{"formula": "low-density a-InGaZnO₄ model with ρ = 5.24 g·cm⁻³", "case": "O atom (bonded to 1 In, 1 Ga and 2 Zn at 1.96 to 2.19 Å), pristine structure from quench run 6", "xc": "HSE06 on r²SCAN geometries", "remark": "such values missed their lab check; a learned potential made the glass", "¹⁷O NMR quadrupolar coupling parameter C_Q [MHz]": -1.56}